DFT results

| Formula | Space group | Method | Polycrystalline transverse sound velocity [km s⁻¹] | Debye temperature (elastic) [K] |
|---|---|---|---|---|
| La2Zn6SiGe | Amm2 | DFT-r2SCAN | 2.899 | 357.9 |